1. tetragonal Al3Ru2 (I4/mmm), Re solute, rich limits set by the pure elements or spontaneous vacancies, ignoring other compounds: DFT-r2SCAN (remark: this method missed its lab check) Q (V_Ru mechanism, equilibrium, Ru-rich, from the most stable site) 6.87 eV, equilibrium Ea for Al-vacancy-assisted diffusion from the ground-state site, Ru-rich 2.91 eV, equilibrium Ea for Ru-vacancy-assisted diffusion from the ground-state site, Al-rich 3.56 eV, Q (V_Al mechanism, equilibrium, Al-rich, from the most stable site) 5.99 eV